Simulation summary

[ωB97X-D3(BJ)] TS of the ligand exchange SiCl3CH3(g) + Al(CH3)3(g) → SiCl2(CH3)2(g) + Al(CH3)2Cl(g), singlet path: r(Al–Cl) for the bond being formed = 2.28 Å, Al–Cl Mayer bond order (forming bond) = 0.60
[ωB97X-D3(BJ)] the product complex of the gas-phase ligand exchange VOCl3 + AlI3 → VOCl2I + AlClI2, singlet: r_Al–Cl (bond formed during the reaction) = 2.11 Å, Mayer bond index of the Al-Cl bond that the reaction creates = 1.14
[ωB97X-D3(BJ)] intermediate in the gas-phase ligand metathesis In(CH3)Cl2 + Al(CH3)3 → In(CH3)2Cl + Al(CH3)2Cl, singlet, with both the old and the new bonds: r_Al–Cl (bond formed during the reaction) = 2.29 Å, Mayer bond index of the Al-Cl bond that the reaction creates = 0.69